Calculations on PF3 adsorbed on Ru/Si-terminated CsCl-type RuSi(110) precovered with 6.2 P per nm² (0.97 nm² cell) with rev-vdW-DF2 yield a shortest P-Ru distance (adsorbate P, surface Ru) of 2.23 Å, a nearest-neighbor distance from adsorbate P to surface P of 2.80 Å and a F–P bond length in the adsorbate of 1.58 Å.